Task: estimate the r2SCAN on r2SCAN+rVV10 geometries result for a surface Al atom (bonded to 3 O, and to Cl of the adsorbate; 0.4 Å above the adsorbate-free surface's top heavy atom; one of 2 alike) beside the adsorbed product of the step HfCl3* → HfCl2* + Cl* (earlier: HfCl4 dissociates at its bond to Cl) on bare α-Al2O3(0001) (coverage 0.73 per nm²) (remark: the product may have lower forms).
Answer: atoms-in-molecules (AIM) charge on Al in the ground state 2.46 e, Bader charge of Al with the core hole (hole charge included) 2.88 e and range of initial-state Al 2p3/2 core-level shifts among like atoms (max − min) 0.24 eV